DFT results

Task: estimate the r2SCAN+U+rVV10 and HSE06 result for vacancy-ordered double perovskite cesium hexachlorotungstate(IV) (Fm-3m, no. 225).
Answer: ε_inf 3.03, ε_ionic 2.06, refractive index (RI) 1.74, optical birefringence 0.000, sub-bandgap reflectance 0.073 and electronic polarisability 25.6 Å³ per formula unit

Task: estimate the DFT-r2SCAN result for pyrochlore-type Pd2In2O7.
Answer: ε_inf 8.15, ε_ionic 7.21, refractive index (RI) 2.86, optical birefringence 0.000, sub-bandgap reflectance 0.232 and electronic polarisability 20.7 Å³ per formula unit

Task: estimate the DFT-r2SCAN result for Cs3CdH5 (I4/mcm).
Answer: ε_inf 3.08, ε_ionic 5.32, refractive index (RI) 1.76, optical birefringence 0.026, sub-bandgap reflectance 0.075 and electronic polarisability 21.8 Å³ per formula unit

Q: What does DFT-r2SCAN give for AgSc(SO4)2 (C2/m)?
A: The ε_inf is 2.87, the ε_ionic is 6.96, the refractive index (RI) is 1.69, the optical birefringence is 0.037, the sub-bandgap reflectance is 0.066 and the electronic polarisability is 15.1 Å³ per formula unit.